InAl4GaTe3Se3 [Cm] | HSE06+D3(BJ) (remark: doubtful: it includes the strain energy of another functional's geometry) | ΔE_mix vs. Cm InGa5Te3Se3 and Cm InAl5Te3Se3: -2.021 meV per atom
Hf3Sn2Se5Te5 [P1], neutral interstitial tellurium (Te(i)), supercell size: 30 atoms, reference: pure elements | HSE06+D3(BJ) (remark: doubtful: it includes the strain energy of another functional's geometry) | E_f: 1.05 eV
ScV2Ga4 [I4/mmm], neutral scandium antisite on the vanadium site (Sc(V)), supercell size: 28 atoms, reference: pure elements | DFT-PBEsol | E_f: 0.22 eV
Ba3HfZr2P6 [C2/m] | DFT-HSE06 | ΔE_f: -1.30 eV atom⁻¹
Mn4Co3Ni [P4/mmm] | MACE-MPA-0 (machine-learned potential) | ΔE_f: -0.06 eV atom⁻¹
CeRh2Ge2 (100) [I4/mmm], t_film = 8.2 Å | HISS | electronic density of states near the Fermi level (within about 0.2 eV): 0.392 states/eV per atom | spin polarization ratio near the Fermi energy: -0.33 % | highest spin moment of any atom: 1.018 μB
SrMgAu5 [I-4m2], (100) surface, 7.1 Å film | mBEEF | work function: 4.53 eV
Sr2CoTcO6 (100) [I4/m], t_film = 10.9 Å | DFT-r2SCAN (remark: not the ground state) | total magnetic moment per atom: 0.20 μ_B/atom